[r2SCAN+rVV10//rev-vdW-DF2] the reaction HCOOH* + F* → HCOO* + HF* on Ir(211) (remark: the same calculation in rev-vdW-DF2 missed its lab check; a lower minimum lies just before the saddle; the saddle is mainly another motion than the bond's breaking): ΔE‡ from the separately adsorbed reactants = 0.02 eV
[a collision-limit estimate on CCSD(T)//PBE0-D3(BJ)] gas-phase reaction SnMe2(OH)2 → SnMe(OH)2 + Me (remark: not checked against measurements): common logarithm of an upper bound on the high-pressure-limit rate constant in s⁻¹ at 200 °C = -13.5, common logarithm of an upper bound on the high-pressure-limit rate constant in s⁻¹ at 300 °C = -7.9, common logarithm of an upper bound on the high-pressure-limit rate constant in s⁻¹ at 400 °C = -4.0
[r2SCAN+rVV10] lone Ti atom on free-standing graphene with a triangular tetravacancy (central C and its three neighbours missing) singly H-terminated at its 6 rim sites, where it lands, in a periodic sheet of 74 atoms: WF, atom side = 3.86 eV
[PBEsol on rescaled r2SCAN geometries] Mo3Al [#223], free-standing [100] NW (diameter 0.48 nm), 6 atoms per repeat, as Al2Mo4, 300 K, current along the wire (remark: not checked against measurements): ballistic conductance for a Fermi level shift of -0.2 eV = 4.00 G₀, ballistic conductance for a Fermi level shift of -0.1 eV = 4.00 G₀, ballistic conductance for a Fermi level shift of +0.1 eV = 3.36 G₀, ballistic conductance for a Fermi level shift of +0.2 eV = 2.94 G₀
[binary-encounter-Bethe (BEB) theory on Hartree-Fock orbitals with an ωB97M-V threshold] gaseous CHCl2Br, name: bromodichloromethane (remark: not checked against measurements): total electron ionization cross section at 100 eV = 11.4 Å², total electron ionization cross section at 200 eV = 8.82 Å², total electron ionization cross section at 500 eV = 5.05 Å², total electron ionization cross section at 1000 eV = 3.03 Å²
[PBEsol + non-self-consistent spin-orbit coupling on rescaled r2SCAN geometries] WC [#187], suspended (0001)-oriented film, 0.71 nm in thickness,, 5 atomic layers, both faces W-terminated, 300 K, current along [11-20] (remark: not checked against measurements): Sharvin conductance per width G_Sh/W at a Fermi-level offset of -0.2 eV = 5.88 G₀/nm, Sharvin conductance per width G_Sh/W at a Fermi-level offset of -0.1 eV = 6.04 G₀/nm, Sharvin conductance per width G_Sh/W at a Fermi-level offset of +0.1 eV = 5.89 G₀/nm, Sharvin conductance per width G_Sh/W at a Fermi-level offset of +0.2 eV = 5.43 G₀/nm
[ωB97M-V//ωB97X-D3(BJ)] gaseous Y(MeCp)⁻, anion of: (methylcyclopentadienyl)yttrium: ground-state 2S + 1 value = 2
[DFT-r2SCAN] amorphous Ga-Zn-O with Ga:Zn = 1:5, O atom (neighbours Zn at 1.96 Å (which has 4 O), Zn at 1.98 Å (4 O), Zn at 1.99 Å (3 O), Zn at 2.09 Å (4 O); 3.19 Å from the defect) at an O vacancy holding one H (charge 0; as H on metal; the missing O was bonded to 5 Zn; nearest metals Zn at 2.0 Å, Zn at 2.2 Å, Zn at 2.2 Å, Zn at 2.4 Å and Zn at 2.4 Å) (remark: a learned potential made the glass; it may ionize in a larger cell; this form is never the stable one in HSE06): s-projected atomic spin population (PAW sphere) = 0.005 electrons, l = 1 projected spin population in the atom's PAW augmentation sphere = 0.026 electrons
[HSE06 at r2SCAN's lattice] monoclinic HfO2, H(i)–W(Hf) pair, charge -1, C1 symmetry: H-W bond distance at the defect site = 1.646 Å
[LAK on r2SCAN geometries] amorphous phase of In-Ga-Zn-O with 3:1:1 cation stoichiometry, O atom (bonded to 2 In and 2 Ga at 1.89 to 2.47 Å), defect-free, quenched sample 4 (remark: such values missed their lab check; a learned potential made the glass): NQCC C_Q for ¹⁷O = 3.38 MHz
[DFT-HSE06] F_O in low-density a-InGaZnO4 (5.53 g/cm³), at an O site originally bonded to Ga at 1.91 Å, Zn at 2.01 Å, Zn at 2.03 Å, Zn at 2.19 Å (remark: a learned potential made the glass; not checked against measurements; one site in one model): energy of the oxygen vacancy filling reaction with half a molecule of F2 (defect charge 0 unfilled and +1 filled, Fermi level at the conduction band minimum, negative if favoured) = -4.86 eV, energy of the oxygen vacancy filling reaction with half a molecule of F2 (defect charge +2 unfilled and +1 filled, Fermi level at the conduction band minimum, negative if favoured) = -4.64 eV
[DFT-PBEsol] amorphous SiO2 with 4.1 OH per nm², band of the bend of OH bonded to Si (mixed with the Si-O stretch of OH bonded to Si; one mode per cell) at the reacting site after the step O-H* + O-SiCl3* → (O)2SiCl2* + HCl (earlier: SiCl4 binds at O-H and loses Cl as HCl), 1.5 nm² cell (remark: not checked against measurements; one small patch, and a learned potential made the glass; the product may have lower forms): per-cell infrared absorption intensity for light polarized normal to the surface = 1.1 km/mol